Computed values

rhombohedral K3SbTe3Se (R3m, #160) by G0W0 with spin-orbit coupling => calculated band gap Eg 1.75 eV
orthorhombic SrZnS2 (Pmn2_1, #31) by r2SCAN meta-GGA => calculated band gap Eg 2.15 eV
triclinic Cs40Na10CrAg9Bi20 (P-1, #2) by HSE06 hybrid DFT => calculated band gap Eg 0.70 eV
tetragonal Li2YbGeTe4 (I-42m, #121) by HSE06 hybrid DFT => calculated band gap Eg 0.44 eV
hexagonal K7P3 (P6_3/mmc, #194) by evGW0 => calculated band gap Eg 0.99 eV
tetragonal SrGaO (P4/nmm, #129) by r2SCAN meta-GGA => calculated band gap Eg 0.00 eV
triclinic AlSeF7 (P1, #1) by r2SCAN meta-GGA => calculated band gap Eg 5.82 eV
CoPd4B (C2/m) by r2SCAN meta-GGA => calculated band gap Eg 0.00 eV
cubic Lu3Sc2Al3O12 (Ia-3d, #230) by HSE06 hybrid DFT => calculated band gap Eg 6.36 eV
trigonal CaSi10N14 (P3m1, #156) by r2SCAN meta-GGA => calculated band gap Eg 0.90 eV
hexagonal oxovanadium(V) phosphate (VPO5) (P6_3/m, #176) by r2SCAN meta-GGA => calculated band gap Eg 1.55 eV
monoclinic GaTi2TaO8 (Pc, #7) by r2SCANh => calculated band gap Eg 4.38 eV
tetragonal NaNdO2 (I4_1/amd, #141) by r2SCAN+rVV10 (remark: 4f levels left out) => calculated band gap Eg 4.11 eV
tetragonal WO3(N2O4) (P-4, #81) by r2SCAN+rVV10 => calculated band gap Eg 1.12 eV
monoclinic Mg2Ga2O5 (C2/m, #12) by r2SCAN meta-GGA => calculated band gap Eg 3.42 eV
tetragonal SrMn2AlAsO3 (I4mm, #107) by r2SCAN meta-GGA => calculated band gap Eg 1.10 eV